DFT results

formula	space group	theory	result
VMoO2	Pc	r2SCAN+U	Bader partial charge averaged over V sites 1.94 e; Bader partial charge averaged over Mo sites 0.69 e; Bader partial charge averaged over O sites -1.31 e
NiPtZn	Cm	r2SCAN	Bader partial charge averaged over Ni sites 0.17 e; Bader partial charge averaged over Pt sites -0.74 e; Bader partial charge averaged over Zn sites 0.57 e
NbSe2IBr	P-1	r2SCAN+rVV10	Bader partial charge averaged over Nb sites 1.57 e; Bader partial charge averaged over Se sites -0.28 e; Bader partial charge averaged over I sites -0.43 e; Bader partial charge averaged over Br sites -0.58 e
FePt4	R-3m	r2SCAN	Bader partial charge averaged over Fe sites 0.72 e; Bader partial charge averaged over Pt sites -0.18 e